Calculated properties

r²SCAN+rVV10 run on adsorbate-free Cu(111), surface Cu atom (bonded to 9 Cu, and to O of the adsorbate; 0.1 Å above the adsorbate-free surface's top heavy atom; one of 3 alike) beside intact adsorbed Ti(OiPr)4, coverage 0.67 per nm² finished: shortest bond length Cu-Cu = 2.53 Å, longest bond length Cu-Cu = 2.57 Å, bond length Cu-O (to the adsorbate) = 2.22 Å